Formula; Space group; System; Theory; Result
YAuIn; P31m; neutral In-on-Y antisite, 27-atom cell; DFT (r2SCAN); "avg. 1NN radial relaxation around the defect (+ outward, − inward) 0.003 Å; greatest distance moved by any host atom 0.081 Å"
Zr2WGe2; P4/mbm; -; PET-OMAD-S (machine-learned potential); mean atomic volume 17.3 Å^3/atom
orthorhombic ordered PbSe₀.₁₂₅S₀.₆₂₅Te₀.₂₅; No. 42; -; vdW-DF-cx; conduction-band effective mass 0.19 mₑ
rhombohedral NaBa₃TaO₆; No. 167; Hf_Ta, 1-in-4 replacement; DFT (PBEsol); "calculated width of the largest electronic gap close to E_F 3.567 eV; calculated energy separation between the highest filled and lowest empty states 0.000 eV"